Simulation summary

At the r²SCAN+rVV10 level, I4/mmm MoSi2(001) on Fm-3m VN(100) shows a work of separation of 1.71 J/m², a shortest distance across of 1.80 Å and a contact potential of 0.86 eV.
According to r²SCAN+rVV10, TiSi₂(010) (Cmcm) deposited on cubic InP(110) has a shortest distance across of 2.40 Å and an interface dipole of -0.66 eV.
At the r²SCAN+rVV10 level, tetragonal AgIn₅Se₈(001) deposited on tetragonal InGaP₂(100) [zincblende (110)] shows a work of separation of 0.39 J/m², a shortest distance across of 2.43 Å and an interface dipole of 0.23 eV.
At the r²SCAN+rVV10 level, monoclinic Cu₂SnS₃(010) deposited on monoclinic Ga₂Se₃(010) shows a work of separation of 1.12 J/m², a shortest distance across of 2.30 Å and an interface dipole of 0.70 eV.
At the r²SCAN+rVV10 level, cubic ScSe(100) deposited on cubic IrP₃(100) shows a shortest distance across of 2.67 Å and an interface dipole of -2.09 eV.
According to r²SCAN+rVV10 with HSE06 band edges, the orthorhombic PtGe(101)/cubic LaAlO₃(110) interface (remark: this method failed a lab check: a barrier's change between two metals on one substrate) has an electron barrier of 1.38 eV and a hole barrier of 3.49 eV.
At the r²SCAN+rVV10 level, Pm-3m HoRh(100) on Pm-3m LaAlO3(100) shows a shortest distance across of 2.17 Å and an interface dipole of 1.54 eV.
According to r²SCAN+rVV10 with HSE06 band edges, the orthorhombic YSi(001)/tetragonal Ag₂BaGeS₄(100) interface (remark: this method failed a lab check: a barrier's change between two metals on one substrate) has an electron barrier of 0.59 eV and a hole barrier of 1.03 eV.
At the r²SCAN+rVV10 with HSE06 band edges level, Ir(001) on TiO2(101) (anatase structure) shows an electron barrier of 0.44 eV.
According to r²SCAN+rVV10 with HSE06 band edges, the TiN(110)/1L-ZrS₂ junction (remark: this method failed a lab check: a barrier's change between two contacts, against spectra) has an electron barrier of 0.316 eV and a hole barrier of 1.67 eV.
According to r²SCAN+rVV10 with HSE06 band edges, cubic CdTe(110)/zircon-type HfSiO₄(101) has a valence offset (film less substrate) of 2.23 eV and a conduction offset (film less substrate) of -3.77 eV.
At the a dielectric-dependent hybrid + SOC level, a KTa₀.₂₅Sb₀.₇₅O₃/LaAl₀.₅Sc₀.₅O₃ heterostructure grown on KTa₀.₂₅Sb₀.₇₅O₃(001) shows a hole barrier from the first layer into the second of -0.617 eV, a calculated first layer's gap of 3.131 eV and a calculated second layer's gap of 6.272 eV.